When Sr7CuZr8(BO3)16 (P1, triclinic) is calculated with PBEsol, the ΔEf is -2.89 eV atom⁻¹.

We ran PBEsol on the (201) surface plane of Nb36MnSi23 (Pmm2, orthorhombic) (spin-unpolarized) and found that its γ_surf is 2.55 J/m2.

We ran r²SCAN on CaThV2O8 (I-4m2, tetragonal) and found that its volume per atom is 14.2 Å^3/atom.

When Lu12Ta3MoO28 (P1) is calculated with r²SCAN (remark: the magnetic order is undecided), the magnetic moment is 0.02 μB/atom.